Calculated properties

tetragonal P42/nmc HfO<sub>2</sub> with In substituting 6.25% of the cation sites and charge-compensating vacancies on 1.56% of the O sites, clamped to the polar phase's (001) plane at 0% biaxial strain, in its own lowest orientation, one quasi-random Hf30In2O63 cell; DFT-PBEsol (remark: not checked against measurements; the tetragonal cell is distorted, and is tetragonal only on average); smallest of the three pseudocubic lattice parameters: 5.028 angstrom; intermediate pseudocubic lattice parameter: 5.078 angstrom; length of the longest pseudocubic cell edge: 5.231 angstrom
tetragonal (P42/nmc) ZrO2 with Gd on 12.5% of the cation sites and compensating vacancies on 3.12% of the O sites, stress-free, one quasi-random Zr28Gd4O62 cell; DFT-r2SCAN (remark: not checked against measurements; the tetragonal cell is distorted, and is tetragonal only on average); smallest of the three pseudocubic lattice parameters: 5.152 angstrom; intermediate pseudocubic lattice parameter: 5.153 angstrom; length of the longest pseudocubic cell edge: 5.185 angstrom
monoclinic (P21/c) Hf0.5Zr0.5O2 with Lu on 6.25% of the cation sites and Ta on 6.25% of the cation sites, stress-free, one quasi-random Hf14Zr14Lu2Ta2O64 cell; DFT-r2SCAN (remark: not checked against measurements); smallest of the three pseudocubic lattice parameters: 5.136 angstrom; intermediate pseudocubic lattice parameter: 5.203 angstrom; length of the longest pseudocubic cell edge: 5.314 angstrom
monoclinic (P21/c) HfO2 with Mg on 3.12% of the cation sites and compensating vacancies on 1.56% of the O sites, clamped to the polar phase's (001) plane at -1% biaxial strain, in its own lowest orientation, one quasi-random Hf31MgO63 cell; DFT-PBEsol (remark: not checked against measurements); smallest of the three pseudocubic lattice parameters: 4.965 angstrom; intermediate pseudocubic lattice parameter: 5.168 angstrom; length of the longest pseudocubic cell edge: 5.302 angstrom
non-polar orthorhombic Hf<sub>0.5</sub>Zr<sub>0.5</sub>O<sub>2</sub> (space group Pbcn) doped with 12.5 cat.% Ti, stress-free, one quasi-random Hf14Zr14Ti4O64 cell; r2SCAN+rVV10 (remark: not checked against measurements); smallest of the three pseudocubic lattice parameters: 4.914 angstrom; intermediate pseudocubic lattice parameter: 5.155 angstrom; length of the longest pseudocubic cell edge: 5.634 angstrom
vacancy-compensated Ba-doped ZrO<sub>2</sub> (monoclinic, P21/c) with 6.25% Ba on cation sites and 3.12% vacancies on O sites, clamped to the polar phase's (001) plane at -2% biaxial strain, in its own lowest orientation, one quasi-random Zr30Ba2O62 cell; DFT-r2SCAN (remark: not checked against measurements); smallest of the three pseudocubic lattice parameters: 4.971 angstrom; intermediate pseudocubic lattice parameter: 5.224 angstrom; length of the longest pseudocubic cell edge: 5.407 angstrom
3.12 cat.% La + 3.12 cat.% Ga co-doped tetragonal ZrO<sub>2</sub> (P42/nmc) with compensating O vacancies on 1.56% of O sites, stress-free, one quasi-random Zr30LaGaO63 cell; DFT-HSE06 (remark: not checked against measurements; the tetragonal cell is distorted, and is tetragonal only on average); smallest of the three pseudocubic lattice parameters: 5.093 angstrom; intermediate pseudocubic lattice parameter: 5.101 angstrom; length of the longest pseudocubic cell edge: 5.212 angstrom
HfO<sub>2</sub>:Lu,Ta (12.5 and 12.5 cat%, respectively) in the monoclinic P21/c phase, stress-free, one quasi-random Hf24Lu4Ta4O64 cell; DFT (LDA) (remark: not checked against measurements); smallest of the three pseudocubic lattice parameters: 5.051 angstrom; intermediate pseudocubic lattice parameter: 5.151 angstrom; length of the longest pseudocubic cell edge: 5.210 angstrom
co-substituted orthorhombic Hf<sub>0.5</sub>Zr<sub>0.5</sub>O<sub>2</sub> (space group Pbcn, No. 60) with 12.5% Nb occupancy of the cation sites and 6.25% N occupancy of the anion sites, stress-free, one quasi-random Hf14Zr14Nb4O60N4 cell; DFT-PBEsol (remark: not checked against measurements); smallest of the three pseudocubic lattice parameters: 4.926 angstrom; intermediate pseudocubic lattice parameter: 5.177 angstrom; length of the longest pseudocubic cell edge: 5.697 angstrom
antipolar orthorhombic (Pbca) Hf0.5Zr0.5O2 with Al on 6.25% of the cation sites and compensating vacancies on 1.56% of the O sites, clamped to the polar phase's (111) plane at +2% biaxial strain, in its own lowest orientation, one quasi-random Hf15Zr15Al2O63 cell; DFT (LDA) (remark: not checked against measurements); smallest of the three pseudocubic lattice parameters: 4.995 angstrom; intermediate pseudocubic lattice parameter: 5.043 angstrom; length of the longest pseudocubic cell edge: 5.206 angstrom
tetragonal (P42/nmc) ZrO2 with Gd on 6.25% of the cation sites and compensating vacancies on 1.56% of the O sites, clamped to the polar phase's (001) plane at -2% biaxial strain, in its own lowest orientation, one quasi-random Zr30Gd2O63 cell; DFT (LDA) (remark: not checked against measurements); smallest of the three pseudocubic lattice parameters: 4.942 angstrom; intermediate pseudocubic lattice parameter: 5.089 angstrom; length of the longest pseudocubic cell edge: 5.111 angstrom
Te-substituted Hf<sub>0.5</sub>Zr<sub>0.5</sub>O<sub>2</sub> with the tetragonal P42/nmc structure and an Te cation fraction of 3.12%, stress-free, one quasi-random Zr16Hf15TeO64 cell; DFT-PBEsol (remark: not checked against measurements); smallest of the three pseudocubic lattice parameters: 5.068 angstrom; intermediate pseudocubic lattice parameter: 5.069 angstrom; length of the longest pseudocubic cell edge: 5.183 angstrom